First-principles data

According to ωB97M-V//ωB97X-D3(BJ), the gas-phase dissociative ionization e⁻ + Ge(OH)(dmamp) → Ge(dmamp)⁺ + OH + 2 e⁻ (dmamp: 1-dimethylamino-2-methyl-2-propoxo) (remark: not checked against measurements) has a thermochemical threshold E_th(0 K) of 9.58 eV. According to PBE0-D3(BJ)//ωB97X-D3(BJ), electron ionization of gaseous Ni(CO)3 with neutral loss of Ni(CO)2 to leave CO⁺ and 2 free electrons (remark: not checked against measurements) has a thermochemical threshold E_th(0 K) of 15.43 eV.